First-principles data

Within HSE06 on r²SCAN geometries, an O atom (of a hydroxyl; neighbours Ga at 2.04 Å (which has 5 O), In at 2.23 Å (6 O), In at 2.32 Å (6 O); H at 0.969 Å; 0.97 Å from the defect) at interstitial H (charge -1; as a hydroxyl; nearest metals Ga at 2.5 Å, In at 2.7 Å, In at 2.9 Å, In at 2.9 Å and In at 3.0 Å) in amorphous phase of In-Ga-Zn-O with 3:2:1 cation stoichiometry (remark: such values missed their lab check; a learned potential made the glass; it may ionize in a larger cell; metals trap two of the electrons, and in HSE06 such forms are almost never as stable as charge +1; includes a lasting rearrangement of the glass) is found to have a nuclear quadrupole coupling constant C_Q of ¹⁷O of -6.67 MHz and an electric-field-gradient (EFG) asymmetry η of 0.57.

A silicon atom occupying a lanthanum lattice site adjacent to a hafnium atom occupying a lanthanum lattice site in hexagonal lanthanum oxide (P-3m1) (charge +2, at a 4-fold site of O, C1 but nearly Cs symmetry, local vibrational mode: the 3rd highest of 4 found about its light atoms, mainly a stretch of O-Si) was studied in r2SCAN (remark: its lab check passed, but had no case like this), where its ²⁸Si→³⁰Si isotope shift of the harmonic frequency for the defect's Si atom equals -4.3 cm-1 and its change in harmonic vibrational frequency on ¹⁸O labelling of one ¹⁶O lying 1.68 Å from the Si of the defect equals -30.0 cm-1.

Sc single atom + V_S(top) in free-standing 1T-TiS$_{2}$ monolayer was studied in RPBE on r²SCAN+rVV10 geometries (remark: the same calculation in r2SCAN+rVV10 missed its lab check; a lower state that displaces an atom of the sheet isn't counted), where its depth of the deepest binding site below the free-atom energy (positive if bound) equals 5.12 eV and its energy at the most stable site relative to an adatom on the pristine sheet equals 0.42 eV.

Within r²SCAN-D4//ωB97X-D3(BJ), the gas-phase reaction Hf(N(CH3)2)3Cp + cyclo[NHSiH2NHSiH2] → Hf(NHSiH2NHSiH2N(CH3)2)(N(CH3)2)2Cp (second reactant: a molecular model of a silazane ring of two Si; surface modeled: silicon nitride) (remark: not checked against measurements; a structure keeps a stray imaginary mode) is found to have a heat of reaction ΔH at 298 K of -123.3 kJ mol⁻¹.